First-principles data

Crystal & Space group & Case & Theory & Remark & Result \\
\hline
freestanding TiO$_2$ thin film with (110) surfaces and 2 cation layers derived from the orthorhombic α-PbO$_2$-type structure (Pbcn) & - & indexed on a 4.5 × 5.5 × 4.9 Å cell, bare & HSE06 on r²SCAN+rVV10 geometries & not checked against measurements & surface formation energy (mean of both faces) 0.84 J/m²; abs. face-to-face vacuum-level offset 0.00 eV \\
antipolar o-ZrO$_2$ (100) film (Pbca, freestanding, 6 cation layers thick) & - & indexed on a 10.1 × 5.3 × 5.1 Å cell, with 1 × (O replaced by 2 Cl) on each face per 27 Å² cell & HSE06 on r²SCAN+rVV10 geometries & not checked against measurements & surface formation energy (mean of both faces, relative to the crystal and free HCl and H2O at 0 K) 0.94 J/m²; energy above the monoclinic bulk (space group P21/c), with HCl and H$_2$O referenced to the free molecules at 0 K 317.6 meV per cation; E(parent bulk) − E(monoclinic P21/c bulk) 55.1 meV per cation; energy of the exchange reaction between the bare film and HCl, evolving H$_2$O, per O replaced by 2 Cl (negative if exothermic) -1.351 eV; abs. face-to-face vacuum-level offset 0.00 eV; IE shift vs. bare film (from bulk E$_v$, avg. of both faces) 1.27 eV \\
a free-standing (001) film of 8 cation layers cut from tetragonal (P42/nmc) HfO2 & - & indexed on a 3.6 × 3.6 × 5.2 Å cell, with 2 H2O taken up on each face per 25 Å² cell & r²SCAN on r²SCAN+rVV10 geometries & the same calculation in r2SCAN+rVV10 missed its lab check; it may have no barrier to the lower form; only metastable & surface formation energy (mean of both faces, relative to the crystal and free H2O at 0 K) 0.17 J/m²; E$_{ads}$ per H$_2$O on the clean slab (negative if exothermic) -1.046 eV \\
a free-standing (001) film of 6 cation layers cut from tetragonal (P42/nmc) Hf0.5Zr0.5O2 & - & indexed on a 3.6 × 3.6 × 5.2 Å cell, Hf and Zr in alternate planes, at +3% biaxial strain, bare, held to its symmetry & PBEsol on r²SCAN+rVV10 geometries & not checked against measurements; keeps its phase only while its symmetry is held & surface formation energy (mean of both faces, relative to the equally strained crystal) 1.38 J/m²; formation energy from unstrained monoclinic (P21/c) bulk 609.8 meV per cation; abs. face-to-face vacuum-level offset 0.00 eV \\
TiSi2 & Fddd & (111) surface, outer planes as cut: Si/Si/Ti/Ti at depths of 0.0/0.9/1.3/2.2 Å, axes: 4.8 × 8.3 × 8.5 Å & r²SCAN+rVV10//rev-vdW-DF2 & not checked against measurements & surface formation energy 1.86 J/m² \\
AlRu(111) surface & No. 221 & outer planes as cut: Ru/Al/Ru/Al at depths of 0.0/0.9/1.7/2.6 Å & r²SCAN+rVV10//rev-vdW-DF2 & not checked against measurements & surface formation energy (at mid-range chemical potentials) 3.65 J/m² \\
free-standing (100) film of 7 cation layers cut from body-centred tetragonal (P42/mnm) AlN & - & indexed on a 5.3 × 5.3 × 3.1 Å cell, bare & r²SCAN+rVV10 & not checked against measurements & surface formation energy (mean of both faces) 1.94 J/m²; energy relative to bulk wurtzite (P63mc) 353.8 meV per cation; energy of the crystal that it was cut from relative to the bulk wurtzite (P63mc) phase 71.5 meV per cation; abs. face-to-face vacuum-level offset 0.00 eV \\
free-standing rock-salt (Fm-3m) MgO(210) slab with 14 cation layers & - & bare & r²SCAN+rVV10 & not checked against measurements & surface formation energy (mean of both faces) 2.06 J/m²; energy relative to the bulk rock salt (Fm-3m) phase 360.0 meV per cation; abs. face-to-face vacuum-level offset 0.00 eV \\
VSi$_2$(10$\bar{1}$1) surface & No. 180 & outer planes as cut: Si/Si2/Si/VSi at depths of 0.0/0.6/1.2/1.7 Å & rev-vdW-DF2 & not checked against measurements & surface formation energy (at mid-range chemical potentials) 2.26 J/m²; surface formation energy (Si-poor limit) 2.40 J/m²; surface formation energy (Si-rich limit) 2.11 J/m² \\